crystal, space group, system, theory, remark, result
Mg₃Ni₂Ti, Fd3̄m, (111) surface, r2SCAN, -, r²SCAN adsorption energy of H₂O -0.95 eV; r²SCAN adsorption energy of NH₃ -1.19 eV; adsorption energy of H₂O relative to that of NH₃ at the r²SCAN level 0.233 eV
CuNi₂O₄, Fd3̄m, (100) surface, r2SCAN, -, r²SCAN adsorption energy of H₂O -0.83 eV; r²SCAN adsorption energy of NH₃ -1.04 eV; adsorption energy of H₂O relative to that of NH₃ at the r²SCAN level 0.206 eV
Ni₃RuSc₄, P4/mmm, (104) surface, r2SCAN, -, r²SCAN adsorption energy of H₂O -0.90 eV; r²SCAN adsorption energy of NH₃ -0.97 eV; adsorption energy of H₂O relative to that of NH₃ at the r²SCAN level 0.074 eV
B4 zinc oxide, -, (101̄0) surface, r2SCAN, -, r²SCAN adsorption energy of H₂O -1.12 eV
NiRh₂Ti, P4/mmm, (111) surface, r2SCAN, -, r²SCAN adsorption energy of H₂O -0.80 eV; r²SCAN adsorption energy of NH₃ -1.03 eV; adsorption energy of H₂O relative to that of NH₃ at the r²SCAN level 0.233 eV
GeMoSc, Pnma, (101) surface, r2SCAN, -, r²SCAN adsorption energy of H₂O -0.98 eV; r²SCAN adsorption energy of NH₃ -1.14 eV; adsorption energy of H₂O relative to that of NH₃ at the r²SCAN level 0.162 eV
Ru₃Ta, Pm3̄m, (111) surface, r2SCAN, -, r²SCAN adsorption energy of H₂O -0.73 eV; r²SCAN adsorption energy of NH₃ -1.07 eV; adsorption energy of H₂O relative to that of NH₃ at the r²SCAN level 0.334 eV
Cu₃Mo₂O₉, Pnma, "(101) surface, slab: large", r2SCAN, -, r²SCAN adsorption energy of H₂O -0.77 eV; r²SCAN adsorption energy of NH₃ -1.10 eV; adsorption energy of H₂O relative to that of NH₃ at the r²SCAN level 0.336 eV
Ni₆SbY₁₂, Im3̄, (110) surface, r2SCAN, -, r²SCAN adsorption energy of H₂O -1.03 eV; r²SCAN adsorption energy of NH₃ -0.98 eV; adsorption energy of H₂O relative to that of NH₃ at the r²SCAN level -0.050 eV
AlW, P4/nmm, (001) surface, r2SCAN, -, r²SCAN adsorption energy of H₂O -0.59 eV; r²SCAN adsorption energy of NH₃ -0.86 eV; adsorption energy of H₂O relative to that of NH₃ at the r²SCAN level 0.269 eV
YAM (YAM), -, -, r2SCAN, −1.40 eV on another face, r²SCAN adsorption energy of H₂O -1.18 eV
RhSiTa, Pnma, -, r2SCAN, -, r²SCAN adsorption energy of H₂O -1.13 eV; r²SCAN adsorption energy of NH₃ -1.49 eV; adsorption energy of H₂O relative to that of NH₃ at the r²SCAN level 0.36 eV
CuGeLa₃S₇, P6₃, (101̄0) surface, r2SCAN, -, r²SCAN adsorption energy of H₂O -1.23 eV
O₁₆Ru₇Ti, Immm, (100) surface, r2SCAN, -, r²SCAN adsorption energy of H₂O -1.25 eV; r²SCAN adsorption energy of NH₃ -1.72 eV; adsorption energy of H₂O relative to that of NH₃ at the r²SCAN level 0.475 eV
Ni₁₅Sb₄Zr, P4/mmm, (115) surface, r2SCAN, -, r²SCAN adsorption energy of H₂O -0.98 eV; r²SCAN adsorption energy of NH₃ -1.20 eV; adsorption energy of H₂O relative to that of NH₃ at the r²SCAN level 0.225 eV
Ce2Co3Ru, R-3m, (10-11) surface, r2SCAN, -, r²SCAN adsorption energy of H₂O -0.84 eV; r²SCAN adsorption energy of NH₃ -0.74 eV; adsorption energy of H₂O relative to that of NH₃ at the r²SCAN level -0.094 eV
IrNiSi₂, Pmc2₁, (110) surface, r2SCAN, -, r²SCAN adsorption energy of H₂O -0.71 eV; r²SCAN adsorption energy of NH₃ -1.23 eV; adsorption energy of H₂O relative to that of NH₃ at the r²SCAN level 0.526 eV
Li2AgAl, F-43m, "(110) surface, slab: large", r2SCAN, -, r²SCAN adsorption energy of H₂O -0.84 eV; r²SCAN adsorption energy of NH₃ -0.75 eV; adsorption energy of H₂O relative to that of NH₃ at the r²SCAN level -0.088 eV
MoRu₂, C2/m, (201̄) surface, r2SCAN, -, r²SCAN adsorption energy of H₂O -0.71 eV; r²SCAN adsorption energy of NH₃ -1.06 eV; adsorption energy of H₂O relative to that of NH₃ at the r²SCAN level 0.345 eV
murdochite-type Ni6MnO8, Fm-3m, (100) surface, r2SCAN, -, r²SCAN adsorption energy of H₂O -0.75 eV
Mn5O8, C2/m, (31-1) surface, r2SCAN, -, r²SCAN adsorption energy of H₂O -0.78 eV
Al₄Ni₁₅V, P4/mmm, (115) surface, r2SCAN, -, r²SCAN adsorption energy of H₂O -0.81 eV; r²SCAN adsorption energy of NH₃ -1.13 eV; adsorption energy of H₂O relative to that of NH₃ at the r²SCAN level 0.319 eV
Cu₆Th, Pnma, (011) surface, r2SCAN, -, r²SCAN adsorption energy of H₂O -0.96 eV; r²SCAN adsorption energy of NH₃ -1.09 eV; adsorption energy of H₂O relative to that of NH₃ at the r²SCAN level 0.125 eV
LuNiRu, Imma, -, r2SCAN, -, r²SCAN adsorption energy of H₂O -1.14 eV; r²SCAN adsorption energy of NH₃ -1.16 eV; adsorption energy of H₂O relative to that of NH₃ at the r²SCAN level 0.018 eV
MoSn2, P6222, (10-11) surface, r2SCAN, -, r²SCAN adsorption energy of H₂O -0.54 eV; r²SCAN adsorption energy of NH₃ -0.93 eV; adsorption energy of H₂O relative to that of NH₃ at the r²SCAN level 0.392 eV
Hf₃Rh₄, R3̄, (32̄1̄2) surface, r2SCAN, -, r²SCAN adsorption energy of H₂O -1.11 eV; r²SCAN adsorption energy of NH₃ -1.40 eV; adsorption energy of H₂O relative to that of NH₃ at the r²SCAN level 0.286 eV
Ag₈Al, I4/mmm, "(001) surface, slab: large", r2SCAN, -, r²SCAN adsorption energy of H₂O -0.46 eV; r²SCAN adsorption energy of NH₃ -0.82 eV; adsorption energy of H₂O relative to that of NH₃ at the r²SCAN level 0.35 eV
Ti₃W, P2₁/m, (001) surface, r2SCAN, -, r²SCAN adsorption energy of H₂O -0.84 eV; r²SCAN adsorption energy of NH₃ -0.98 eV; adsorption energy of H₂O relative to that of NH₃ at the r²SCAN level 0.145 eV
Ag₃Cd₂Rb, P6/mmm, "(101̄0) surface, slab: large", r2SCAN, -, r²SCAN adsorption energy of H₂O -0.60 eV; r²SCAN adsorption energy of NH₃ -0.49 eV; adsorption energy of H₂O relative to that of NH₃ at the r²SCAN level -0.109 eV
SmRhZn, Pnma, (210) surface, r2SCAN, -, r²SCAN adsorption energy of H₂O -0.82 eV; r²SCAN adsorption energy of NH₃ -0.93 eV; adsorption energy of H₂O relative to that of NH₃ at the r²SCAN level 0.112 eV
Ag₄Nd₃Sn₄, Immm, (121) surface, r2SCAN, -, r²SCAN adsorption energy of H₂O -0.94 eV; r²SCAN adsorption energy of NH₃ -1.10 eV; adsorption energy of H₂O relative to that of NH₃ at the r²SCAN level 0.164 eV
Al₃AsTe₃, Cm, (010) surface, r2SCAN, -, r²SCAN adsorption energy of H₂O -1.27 eV